DFT results

a 2-atom Ti cluster on Si(111), with one CH3 on each top Si atom, lowest form found, unreacted with the surface / r²SCAN+rVV10 (remark: this method missed its lab check; may include a change of the surface itself; an atom lies within the surface; rests on an intact structure that is metastable against reacting with the surface; the flat form isn't level) / E_form per atom (vs. bulk metal): 3.17 eV / E_b = (E_slab + n E_atom − E_cluster/slab)/n: 1.71 eV
the reaction Rh(C2H4)2(Cp)* → Rh(C2H4)2* + (Cp)* on Si-terminated MnP-type RhSi(011) (axes b < a < c) / rev-vdW-DF2 (remark: DFT didn't follow the whole path; the saddle is mainly another motion than the bond's breaking) / transition-state Rh–C bond length for the bond being broken: 2.14 Å / imaginary frequency of the transition state (magnitude, rigid slab): 23 cm-1 / Bader charge on the adsorbate in the transition state (net): 0.00 e / ZPE correction to E_a,fwd: -0.07 eV
clean W(110), tetrakis(dimethylamido)hafnium adsorbed on a full inhibitor layer of bis(dimethylamino)dimethylsilane (bound by SiMe2(NMe2)2 → SiC4H12N* + C2H6N*; 1.3 per nm²), less one molecule per cell,, at a gas pressure of 10 Pa, in a 1.48 nm² simulation cell / transition-state theory on r²SCAN+rVV10 (remark: not checked against measurements; with estimated vibrations) / log10(equilibrium coverage) of the molecularly adsorbed species at 250 °C, as a fraction of sites and with reactions neglected: 0.0
amorphous HfO2 with 6.7 OH per nm², tetrakis(dimethylamido)hafnium adsorbed on a full inhibitor layer of ethanol (bound by EtOH + OH* → C2H5O* + H2O; 5.9 per nm²), less one molecule per cell,, 1.19 nm² cell / transition-state theory on rev-vdW-DF2//r²SCAN+rVV10 (remark: not checked against measurements; one patch of a glass that a learned potential made; with estimated vibrations) / log10 of the rate coefficient for molecular desorption in s⁻¹ at 150 °C: 12.1
a-GaZnO (Ga:Zn = 1:1), Ga atom (bonded to 4 O; 3.25 Å from the defect) at interstitial H (charge -1; as H on metal; nearest metals Zn at 1.7 Å, Zn at 1.9 Å, Ga at 2.4 Å, Ga at 3.2 Å and Zn at 3.3 Å) / HSE06 on r²SCAN geometries (remark: such values missed their lab check; a learned potential made the glass; usually not the lowest form at this charge) / nuclear quadrupole coupling constant C_Q of ⁷¹Ga: 22.7 MHz
gas-phase reaction Y(SiMe3)3 → Y(SiMe3)2 + SiMe3 / ωB97M-V//PBE0-D3(BJ) (remark: not checked against measurements) / bond dissociation enthalpy at 298 K: 228.4 kJ/mol / Δ_rG (298 K, 1 bar): 174 kJ/mol / Δ_rG (500 K, 1 bar): 134 kJ/mol / Δ_rG (700 K, 1 bar): 94 kJ/mol
amorphous In-Ga-Zn oxide (In:Ga:Zn = 1:1:4), O atom (bonded to 1 Ga and 3 Zn; 2.81 Å from the defect) at interstitial H (charge -1; as a hydroxyl; nearest metals Ga at 2.4 Å, Zn at 2.5 Å, Zn at 2.6 Å, Ga at 2.8 Å and Ga at 3.0 Å) / r2SCAN (remark: not checked against measurements; a learned potential made the glass; it may ionize in a larger cell; metals trap two of the electrons, and in HSE06 such forms are almost never as stable as charge +1; without the cell's charged background, about 0.2 eV higher per unit of positive charge; with the core hole its sign may differ) / initial-state O 1s core-level binding energy shift relative to the O average in the defect-free film: 0.05 eV / initial-state chemical shift of the O 1s XPS binding energy from the same atom's defect-free value: -0.15 eV
TaN (space group P-62m), r2SCAN structure / HSE06 + Boltzmann transport with a constant relaxation time (remark: the same calculation in r2SCAN missed its lab check on Hall coefficients for a constant mean free path; the mean Hall coefficient's sign depends on the scattering that is assumed) / 295 K ordinary Hall coeff. (low field, B along a, − for electrons, + for holes): 6.07 ×10⁻¹⁰ m³/C / low-field ordinary Hall coefficient R_H at 295 K for B ∥ c: -3.02 ×10⁻¹⁰ m³/C / orientation-averaged normal Hall coefficient at 295 K (low field, negative for n-type conduction): 3.04 ×10⁻¹⁰ m³/C
rutile tin dioxide, N substituting for O (NO), charge q = +1, electron spin 1, symmetry ≈ Cs / r²SCAN on HSE06 geometries (remark: this charge is never the stable one) / total spin-up minus spin-down population of the N atoms: 1.59 electrons / total spin-up minus spin-down population of the O atoms: 0.44 electrons / total spin-up minus spin-down population of the Sn atoms: -0.02 electrons
unpassivated MgO(100) surface, reaction Mg* + H(Me2amd)(g) → Mg(Me2amd)* + H* (on O) (Me2amd = N,N'-dimethylacetamidinate) at a top Mg atom (originally bonded to 5 O), 1.41 nm^2 surface supercell / rev-vdW-DF2//r²SCAN+rVV10 (remark: not checked against measurements; a state may be metastable) / reaction energy of the ligand uptake step: -0.69 eV
gallium arsenide, W at an interstitial site (W(i)), neutral charge state / r2SCAN / isotropic on-site force constant of W: 11.3 eV/Å²
amorphous In-Ga-Zn oxide (In:Ga:Zn = 1:4:1), In atom (neighbours O at 2.01, 2.11, 2.22, 2.34 and 2.37 Å; nearest metal Ga at 2.94 Å; 2.32 Å from the defect) at an O vacancy (charge +1; the missing O was bonded to 3 In and 1 Ga; nearest metals Ga at 1.9 Å, In at 2.3 Å, In at 2.6 Å, In at 2.6 Å and Ga at 3.2 Å) / r2SCAN (remark: not checked against measurements; a learned potential made the glass; this method's Ga and In couplings were 30 to 70% too small in two measured radicals; the isotropic part lacks core polarization; this form is never the stable one in HSE06) / Fermi contact term for ¹¹⁵In: 766 MHz / A_min(¹¹⁵In) (hyperfine principal value of smallest magnitude): 746 MHz / A_mid(¹¹⁵In) (hyperfine principal value of intermediate magnitude): 748 MHz / strongest principal hyperfine coupling to the indium-115 nucleus: 803 MHz
F on O's site in amorphous In-Ga-Zn oxide (In:Ga:Zn = 3:1:1), charge +1, as a fluoride ion, with F bonded to In at 2.12 Å, In at 2.18 Å, In at 2.24 Å / r2SCAN (remark: a learned potential made the glass) / wavenumber of the highest harmonic normal mode of the defect in a frozen host: 442 cm-1 / Bader charge q_Bader of that F: -0.80 e
amorphous InGaZnO_x (In/Ga/Zn molar ratio 1/1/2), Zn atom (neighbours O at 1.90, 1.92, 2.02 and 2.15 Å; nearest metal Zn at 2.92 Å; 2.46 Å from the defect) at interstitial H (charge +1; as a hydroxyl; nearest metals Zn at 2.3 Å, Zn at 2.5 Å, Ga at 2.5 Å, In at 2.9 Å and Ga at 3.0 Å) / LAK on r²SCAN geometries (remark: such values missed their lab check; a learned potential made the glass) / ⁶⁷Zn quadrupolar coupling constant C_Q: -27.6 MHz / quadrupolar asymmetry: 0.74
gas-phase ion-pair formation e⁻ + ZnEt(NMe2) → ZnEt⁺ + NMe2⁻ + e⁻ / r²SCAN-D4//ωB97X-D3(BJ) (remark: not checked against measurements) / 0 K thermochemical limit for the reaction: 9.38 eV
Cs7O (space group P-6m2, No. 187), r2SCAN-relaxed structure / PBEsol + Boltzmann transport with a constant mean free path (remark: not checked against measurements) / three-axis average of the transverse orbital MR at a field-mean free path product of 100 T nm: 15 % / three-axis average of the transverse orbital MR at a field-mean free path product of 1000 T nm: 210 % / longitudinal orbital MR (three-axis average, field × mean free path = 100 T nm): 7.5 % / longitudinal orbital MR (three-axis average, field × mean free path = 1000 T nm): 59 %
2H-tungsten diselenide (space group P63/mmc, No. 194), Zr substituting for W (ZrW), chemical potentials referenced to the elemental phases / r²SCAN+rVV10 with HSE06 band edges (remark: not checked against measurements) / E_form (E_F at midgap): -1.75 eV / stable charge state q at midgap E_F: -1 e
gaseous Hacac, name: acetylacetone (enol) / ωB97M-V//ωB97X-D3(BJ) / energy change of the cation on relaxation from the neutral geometry: -0.29 eV
amorphous InGaZnO4 with 6.9 OH per nm², reaction O-H* + Ru(EtCp)2 → O-Ru(EtCp)* + EtCpH (Ru(EtCp)2 = bis(ethylcyclopentadienyl)ruthenium) at a full inhibitor layer of (dimethylamino)trimethylsilane (bound by SiMe3(NMe2) + H* → SiC3H9* + C2H7N; 3.4 per nm²), 1.16 nm² cell, gas at 10 Pa / transition-state theory on r²SCAN+rVV10 (remark: not checked against measurements; crowded by its periodic images; from a constrained structure, not a true saddle; one patch of a glass that a learned potential made; the final products' energy is unknown; the slab has a lower form; with estimated vibrations) / log10 of net reaction events per site per second at 150 °C, disregarding competing reactions: -54.9 / log10 of net reaction events per site per second at 250 °C, disregarding competing reactions: -44.7 / log10 of net reaction events per site per second at 350 °C, disregarding competing reactions: -37.8
gas-phase dissociative electron attachment e⁻ + YMe3 → YMe2 + CH3⁻ / CCSD(T)//ωB97X-D3(BJ) (remark: not checked against measurements) / 0 K thermochemical limit for the reaction: 2.76 eV
reaction MoCpN* → Mo(Cp)* + N* on Mo/N-terminated β-Mo2N(001) / RPBE//rev-vdW-DF2 (remark: this method puts whole depositions too far uphill) / Δ_rE for separately adsorbed species: -0.05 eV
gas-phase dissociative ionization e⁻ + Mo(EtCp)2H2 → Mo(EtCp)2H + H⁺ + 2 e⁻ / r²SCAN-D4//ωB97X-D3(BJ) (remark: not checked against measurements) / 0 K thermochemical limit for the reaction: 16.37 eV
Si–O bond cleavage in Si(OSiH3)(OH)2-OSiH3 (a cluster model of SiO2) by F⁻ in aqueous solution, with 3 extra explicit water molecules and 1 M etchant, via an associative route / ωB97M-V/C-PCM//B3LYP-D4 (remark: this method missed its lab check; the change with temperature is unreliable) / log10 of the pseudo-first-order Eyring rate constant per bond in s⁻¹ at 80 °C and 1 mol/L etchant: 2.7
CNH* → CN* + H* on C49 TiSi2(021) (Si-terminated, a < c < b setting) / rev-vdW-DF2 (remark: this method missed its lab check) / E_TS − E_IS, with the adsorbed reactant as initial state: 1.03 eV